1. Fe2SrSiO5 [P212121]: r²SCAN+U density 4.33 g/cm³, energy above competing phases 96 meV/atom
2. Sc3O4 [Cmcm]: r2SCAN density 4.26 g/cm³, energy above competing phases 54 meV/atom, cohesive energy 6.97 eV/atom, states at Fermi level 0.20 per eV per atom
3. AgNiCa2 [Cmcm]: r2SCAN density 4.20 g/cm³, energy above competing phases 82 meV/atom, cohesive energy 3.05 eV/atom, states at Fermi level 0.63 per eV per atom
4. FeYAsO6 [P312]: r²SCAN+U+rVV10 density 5.28 g/cm³, energy above competing phases 124 meV/atom
5. MgRu2Se5 [C2/m]: r²SCAN+rVV10 density 6.68 g/cm³, energy above competing phases 182 meV/atom, cohesive energy 4.19 eV/atom
6. ZnY2GeO6 [Cc]: r2SCAN density 5.56 g/cm³, energy above competing phases 18 meV/atom, cohesive energy 5.91 eV/atom
7. RuTiO4 [I41/a]: r2SCAN density 5.60 g/cm³, energy above competing phases 44 meV/atom, cohesive energy 5.94 eV/atom
8. Al2Mn2YB [P4/mmm]: r2SCAN density 4.85 g/cm³, energy above competing phases 104 meV/atom, cohesive energy 4.35 eV/atom, states at Fermi level 0.47 per eV per atom
9. VScN2 [I41/amd]: PBEsol density 5.32 g/cm³, energy above competing phases 157 meV/atom, states at Fermi level 0.54 per eV per atom
10. SnTcO4 [I41md]: r2SCAN density 6.68 g/cm³, energy above competing phases 23 meV/atom, cohesive energy 5.20 eV/atom
11. BeGeO3 [Cmcm]: r2SCAN density 4.88 g/cm³, energy above competing phases 212 meV/atom, cohesive energy 5.32 eV/atom
12. GeTeS [Cc]: r²SCAN+rVV10 density 4.16 g/cm³, energy above competing phases 22 meV/atom, cohesive energy 3.41 eV/atom; vs measured: GeTeS (α): density 5.1 g/cm³
13. NiLa3O4 [Cmmm]: r2SCAN density 5.44 g/cm³, energy above competing phases 215 meV/atom, cohesive energy 6.37 eV/atom, states at Fermi level 0.12 per eV per atom
14. BaTa3GaN [P21]: r2SCAN density 9.62 g/cm³, energy above competing phases 93 meV/atom, cohesive energy 6.18 eV/atom, states at Fermi level 0.58 per eV per atom
15. KNaVMoO6 [P4/nmm]: r2SCAN density 4.44 g/cm³, energy above competing phases 67 meV/atom, cohesive energy 5.24 eV/atom
16. Sn2CoSi2 [P-3]: r2SCAN density 5.71 g/cm³, energy above competing phases 95 meV/atom, cohesive energy 4.26 eV/atom, states at Fermi level 0.29 per eV per atom
17. Zn3Sb2P4 [P21/c]: r²SCAN+rVV10 density 4.54 g/cm³, energy above competing phases 52 meV/atom, cohesive energy 2.93 eV/atom
18. Pt4Cr3W [C2/m]: r2SCAN density 15.63 g/cm³, energy above competing phases 323 meV/atom, cohesive energy 5.24 eV/atom, states at Fermi level 0.68 per eV per atom
19. hexagonal diamond tin: r2SCAN density 5.57 g/cm³, cohesive energy 3.24 eV/atom, states at Fermi level 0.02 per eV per atom; vs measured: Sn (tetragonal, I41/amd): cohesive energy 3.14 eV per atom; Sn (white tin, I41/amd): density 7.3 g/cm³ (293 K)
20. In2NiGeO6 [R3]: r²SCAN+U density 6.92 g/cm³, energy above competing phases 51 meV/atom
21. Ti2CoTe5 [P-3m1]: r²SCAN+rVV10 density 6.44 g/cm³, energy above competing phases 27 meV/atom, cohesive energy 4.05 eV/atom, states at Fermi level 0.46 per eV per atom
22. Ba2Sr2BeO5 [P21/m]: r2SCAN density 5.01 g/cm³, energy above competing phases 79 meV/atom, cohesive energy 5.40 eV/atom
23. TiIr2O7 [P21/c]: r²SCAN+rVV10 density 8.31 g/cm³, energy above competing phases 76 meV/atom, cohesive energy 5.54 eV/atom, states at Fermi level 0.24 per eV per atom
24. CrSc2ZnO6 [C2/c]: r²SCAN+U density 4.53 g/cm³, energy above competing phases 110 meV/atom